Calculated properties

When Pd3Cu3Ga2 (Pmmm) is calculated with HSE06, the bulk modulus is 148 GPa. When Ta4WCr3N4 (Amm2) is calculated with MACE-MPA-0 (machine-learned potential), the bulk modulus is 282 GPa. When Hf2Cu2GeSiSb2 (P-4m2) is calculated with PBEsol, the bulk modulus is 116 GPa. We ran PBEsol on Ba4Se3 (R-3m) and found that its bulk modulus is 27 GPa.